First-principles data

A molybdenum atom occupying a zirconium lattice site in PZO (PbZrO₃) [#55] was studied in r2SCAN, where its minimum Mo–O interatomic distance in charge state -1 equals 2.10 Å and its molybdenum displacement from the lattice site in the -1 charge state equals 0.05 Å.